Calculated properties

1. amorphous indium-zinc oxide (1:3 In:Zn), Zn atom (bonded to 4 O; 2.57 Å from the defect) at interstitial H (charge +1; as a hydroxyl; nearest metals Zn at 2.4 Å, Zn at 2.4 Å, Zn at 2.6 Å, In at 2.6 Å and In at 2.9 Å): r2SCAN (remark: such values missed their lab check; a learned potential made the glass) quadrupole coupling C_Q of ⁶⁷Zn 22.9 MHz, field-gradient asymmetry η 0.19
2. amorphous indium-zinc oxide (1:1 In:Zn), Zn atom (bonded to 4 O at 1.94 to 2.02 Å), defect-free, quenched sample 7: r2SCAN (remark: such values missed their lab check; a learned potential made the glass) quadrupole coupling C_Q of ⁶⁷Zn 27.7 MHz, field-gradient asymmetry η 0.48
3. amorphous oxide with a metal composition of In:Ga:Zn = 2:1:2, Zn atom (bonded to 4 O; to 5 O without the defect; 3.47 Å from the defect) at interstitial H (charge -1; as H on metal; nearest metals Ga at 1.6 Å, Ga at 1.9 Å, Zn at 3.1 Å, In at 3.1 Å and Ga at 3.4 Å): LAK on r²SCAN geometries (remark: such values missed their lab check; a learned potential made the glass; usually not the lowest form at this charge; includes a lasting rearrangement of the glass) quadrupole coupling C_Q of ⁶⁷Zn 24.1 MHz
4. amorphous indium-zinc oxide (1:5 In:Zn), Zn atom (bonded to 4 O at 1.92 to 2.10 Å), defect-free, quenched sample 4: HSE06 on r²SCAN geometries (remark: such values missed their lab check; a learned potential made the glass; the sign means little, as η is near 1) quadrupole coupling C_Q of ⁶⁷Zn 21.3 MHz
5. amorphous gallium-zinc oxide (1:1 Ga:Zn), Zn atom (bonded to 5 O; 3.00 Å from the defect) at interstitial H (charge -1; as H on metal; nearest metals Ga at 1.6 Å, Ga at 2.5 Å, Zn at 2.7 Å, Ga at 2.8 Å and Zn at 3.0 Å): r2SCAN (remark: such values missed their lab check; a learned potential made the glass; usually not the lowest form at this charge; includes a lasting rearrangement of the glass) quadrupole coupling C_Q of ⁶⁷Zn -18.6 MHz, field-gradient asymmetry η 0.66
6. amorphous In-Ga-Zn oxide (In:Ga:Zn = 5:1:6), Zn atom (bonded to 3 O; to 4 O without the defect; 2.69 Å from the defect) at an O vacancy (charge 0; the missing O was bonded to 2 In and 2 Zn; nearest metals In at 1.7 Å, Zn at 1.7 Å, In at 2.4 Å, Zn at 2.7 Å and Zn at 3.1 Å): LAK on r²SCAN geometries (remark: such values missed their lab check; a learned potential made the glass) quadrupole coupling C_Q of ⁶⁷Zn 47.2 MHz
7. amorphous gallium-zinc oxide (5:1 Ga:Zn), Zn atom (bonded to 4 O; 3.65 Å from the defect) at interstitial H (charge +1; as a hydroxyl; nearest metals Ga at 2.4 Å, Ga at 2.5 Å, Ga at 2.9 Å, Ga at 3.0 Å and Ga at 3.0 Å): LAK on r²SCAN geometries (remark: such values missed their lab check; a learned potential made the glass) quadrupole coupling C_Q of ⁶⁷Zn -20.8 MHz
8. amorphous gallium-zinc oxide (1:5 Ga:Zn), Zn atom (bonded to 4 O; 3.51 Å from the defect) at an O vacancy holding one H (charge +1; as H on metal; the missing O was bonded to 1 Ga and 3 Zn; nearest metals Ga at 1.8 Å, Zn at 2.1 Å, Zn at 2.6 Å, Zn at 2.8 Å and Ga at 3.2 Å): HSE06 on r²SCAN geometries (remark: such values missed their lab check; a learned potential made the glass) quadrupole coupling C_Q of ⁶⁷Zn 23.8 MHz
9. amorphous gallium-zinc oxide (2:1 Ga:Zn), Zn atom (neighbours O at 1.89, 1.91 and 1.92 Å; nearest metal Zn at 3.05 Å; 2.2 Å from the defect) at an O vacancy (charge +2; the missing O was bonded to 2 Ga and 1 Zn; nearest metals Zn at 2.2 Å, Ga at 2.7 Å, Ga at 3.3 Å, Ga at 3.5 Å and Zn at 3.5 Å): r2SCAN (remark: such values missed their lab check; a learned potential made the glass) quadrupole coupling C_Q of ⁶⁷Zn 47.3 MHz, field-gradient asymmetry η 0.14
10. amorphous gallium-zinc oxide (1:2 Ga:Zn), Zn atom (bonded to 4 O; to 5 O without the defect; 3.68 Å from the defect) at interstitial H (charge +1; as a hydroxyl; nearest metals Zn at 2.3 Å, Zn at 2.5 Å, Ga at 2.6 Å, Zn at 2.8 Å and Zn at 2.9 Å): r2SCAN (remark: such values missed their lab check; a learned potential made the glass) quadrupole coupling C_Q of ⁶⁷Zn 15.4 MHz, field-gradient asymmetry η 0.71
11. amorphous oxide with a metal composition of In:Ga:Zn = 1:3:2, Zn atom (bonded to 4 O; 3.43 Å from the defect) at interstitial H (charge -1; as H on metal; nearest metals Zn at 1.8 Å, In at 2.0 Å, Zn at 2.6 Å, Ga at 2.8 Å and Ga at 2.9 Å): HSE06 on r²SCAN geometries (remark: such values missed their lab check; a learned potential made the glass; usually not the lowest form at this charge) quadrupole coupling C_Q of ⁶⁷Zn 17.0 MHz
12. amorphous indium-zinc oxide (1:2 In:Zn), Zn atom (neighbours O at 1.88, 1.92, 2.03 and 2.06 Å; nearest metal Zn at 2.82 Å; 2.57 Å from the defect) at interstitial H (charge +1; as a hydroxyl; nearest metals Zn at 2.3 Å, Zn at 2.4 Å, In at 2.5 Å, Zn at 2.5 Å and Zn at 2.6 Å): LAK on r²SCAN geometries (remark: such values missed their lab check; a learned potential made the glass) quadrupole coupling C_Q of ⁶⁷Zn -28.2 MHz, field-gradient asymmetry η 0.28
13. amorphous oxide with a metal composition of In:Ga:Zn = 1:3:6, Zn atom (neighbours O at 1.83, 1.88 and 1.89 Å; nearest metal Zn at 2.99 Å; 2.62 Å from the defect) at an O vacancy (charge +2; the missing O was bonded to 4 Zn; nearest metals Zn at 2.1 Å, Zn at 2.6 Å, Zn at 2.8 Å, Zn at 2.9 Å and Ga at 3.5 Å): r2SCAN (remark: such values missed their lab check; a learned potential made the glass) quadrupole coupling C_Q of ⁶⁷Zn 58.4 MHz, field-gradient asymmetry η 0.16
14. amorphous oxide with a metal composition of In:Ga:Zn = 1:1:2, Zn atom (bonded to 3 O; to 4 O without the defect; 1.72 Å from the defect) (the lower in coupling of 2 such) at an O vacancy (charge 0; the missing O was bonded to 1 Ga and 3 Zn; nearest metals Ga at 1.4 Å, Zn at 1.7 Å, Zn at 1.7 Å, Zn at 2.3 Å and Zn at 3.3 Å): r2SCAN (remark: such values missed their lab check; a learned potential made the glass) quadrupole coupling C_Q of ⁶⁷Zn 10.0 MHz, field-gradient asymmetry η 0.84
15. amorphous In-Ga-Zn oxide (In:Ga:Zn = 2:3:1), Zn atom (neighbours O at 1.85, 1.93 and 2.28 Å; H at 1.64 Å; nearest metal Zn at 2.63 Å; 1.64 Å from the defect) at an O vacancy holding one H (charge -1; as H on metal; the missing O was bonded to 1 In, 1 Ga and 2 Zn; nearest metals Zn at 1.8 Å, Zn at 1.9 Å, Ga at 2.1 Å, In at 2.4 Å and In at 3.4 Å): LAK on r²SCAN geometries (remark: such values missed their lab check; a learned potential made the glass; metals trap two of the electrons, and in HSE06 such forms are almost never as stable as charge +1) quadrupole coupling C_Q of ⁶⁷Zn 37.4 MHz, field-gradient asymmetry η 0.67
16. amorphous In-Ga-Zn oxide (In:Ga:Zn = 5:1:3), Zn atom (bonded to 4 O; 2.34 Å from the defect) at interstitial H (charge -1; as a hydroxyl; nearest metals Zn at 2.3 Å, Zn at 2.4 Å, In at 2.5 Å, Zn at 2.7 Å and Ga at 2.8 Å): LAK on r²SCAN geometries (remark: such values missed their lab check; a learned potential made the glass; the structure isn't a minimum in HSE06; it may ionize in a larger cell; metals trap two of the electrons, and in HSE06 such forms are almost never as stable as charge +1; includes a lasting rearrangement of the glass) quadrupole coupling C_Q of ⁶⁷Zn 21.0 MHz
17. amorphous oxide with a metal composition of In:Ga:Zn = 1:1:4, Zn atom (with a share of the trapped electrons; neighbours O at 1.98, 2.04 and 2.07 Å; nearest metal Zn at 2.60 Å; 1.57 Å from the defect) at an O vacancy (charge 0; the missing O was bonded to 4 Zn; nearest metals Zn at 1.6 Å, Zn at 1.9 Å, Zn at 1.9 Å, Zn at 3.0 Å and In at 3.6 Å): HSE06 on r²SCAN geometries (remark: such values missed their lab check; a learned potential made the glass) quadrupole coupling C_Q of ⁶⁷Zn 14.8 MHz, field-gradient asymmetry η 0.88
18. amorphous oxide with a metal composition of In:Ga:Zn = 3:2:1, Zn atom (bonded to 4 O; to 5 O without the defect; 2.50 Å from the defect) at an O vacancy with one H 2.3 Å away (charge -1; as H on metal; the missing O was bonded to 2 In and 2 Ga; the metals nearest to the vacant site are In at 1.8 Å, Ga at 2.2 Å, In at 2.4 Å, Ga at 2.4 Å and In at 2.8 Å): HSE06 on r²SCAN geometries (remark: such values missed their lab check; a learned potential made the glass; metals trap two of the electrons, and in HSE06 such forms are almost never as stable as charge +1) quadrupole coupling C_Q of ⁶⁷Zn 19.4 MHz
19. amorphous oxide with a metal composition of In:Ga:Zn = 1:2:1, Zn atom (neighbours O at 1.99, 1.99, 2.01 and 2.08 Å; nearest metal Ga at 2.80 Å; 2.92 Å from the defect) at interstitial H (charge +1; as a hydroxyl; nearest metals Ga at 2.5 Å, Ga at 2.5 Å, Zn at 2.9 Å, In at 3.0 Å and In at 4.0 Å): LAK on r²SCAN geometries (remark: such values missed their lab check; a learned potential made the glass; includes a lasting rearrangement of the glass; the sign means little, as η is near 1) quadrupole coupling C_Q of ⁶⁷Zn -19.7 MHz, field-gradient asymmetry η 0.96
20. amorphous oxide with a metal composition of In:Ga:Zn = 3:1:1, Zn atom (bonded to 4 O; 2.73 Å from the defect) at an O vacancy with one H 2.1 Å away (charge -1; as H on metal; the missing O was bonded to 1 In and 3 Zn; the metals nearest to the vacant site are Zn at 1.6 Å, Zn at 1.9 Å, In at 2.0 Å, Zn at 2.7 Å and Zn at 3.3 Å): LAK on r²SCAN geometries (remark: such values missed their lab check; a learned potential made the glass; it may ionize in a larger cell; metals trap two of the electrons, and in HSE06 such forms are almost never as stable as charge +1) quadrupole coupling C_Q of ⁶⁷Zn 27.8 MHz
21. amorphous oxide with a metal composition of In:Ga:Zn = 1:4:1, Zn atom (neighbours O at 1.96, 2.04, 2.04, 2.07 and 2.25 Å; nearest metal Ga at 3.03 Å; 3.2 Å from the defect) at an O vacancy (charge +2; the missing O was bonded to 1 In, 2 Ga and 1 Zn; nearest metals In at 2.4 Å, Ga at 2.5 Å, Zn at 2.7 Å, Ga at 2.8 Å and Zn at 3.2 Å): r2SCAN (remark: such values missed their lab check; a learned potential made the glass; includes a lasting rearrangement of the glass) quadrupole coupling C_Q of ⁶⁷Zn -10.9 MHz, field-gradient asymmetry η 0.47
22. amorphous oxide with a metal composition of In:Ga:Zn = 4:1:1, Zn atom (bonded to 4 O at 1.97 to 2.10 Å), defect-free, quenched sample 6: HSE06 on r²SCAN geometries (remark: such values missed their lab check; a learned potential made the glass) quadrupole coupling C_Q of ⁶⁷Zn 20.3 MHz
23. amorphous In-Zn oxide (In:Zn = 5:1), Zn atom (bonded to 5 O at 1.98 to 2.36 Å), defect-free, quenched sample 6: r2SCAN (remark: such values missed their lab check; a learned potential made the glass) quadrupole coupling C_Q of ⁶⁷Zn -24.4 MHz, field-gradient asymmetry η 0.88
24. amorphous In-Ga-Zn oxide (In:Ga:Zn = 10:1:1), Zn atom (bonded to 4 O and 1 H; to 4 O without the defect; 2.19 Å from the defect) at interstitial H (charge -1; as H on metal; nearest metals In at 1.7 Å, Zn at 2.2 Å, Ga at 3.0 Å, In at 3.1 Å and In at 3.5 Å): LAK on r²SCAN geometries (remark: such values missed their lab check; a learned potential made the glass; usually not the lowest form at this charge; includes a lasting rearrangement of the glass) quadrupole coupling C_Q of ⁶⁷Zn -17.0 MHz
25. amorphous oxide with a metal composition of In:Ga:Zn = 2:1:3, Zn atom (with a share of the trapped electrons; neighbours O at 2.00, 2.02 and 2.03 Å; nearest metal In at 2.58 Å; 2.36 Å from the defect) at interstitial H (charge -1; as a hydroxyl; nearest metals Zn at 2.4 Å, Ga at 2.4 Å, Zn at 2.4 Å, Zn at 2.7 Å and Ga at 3.1 Å): r2SCAN (remark: such values missed their lab check; a learned potential made the glass; it may ionize in a larger cell; metals trap two of the electrons, and in HSE06 such forms are almost never as stable as charge +1) quadrupole coupling C_Q of ⁶⁷Zn 30.6 MHz, field-gradient asymmetry η 0.10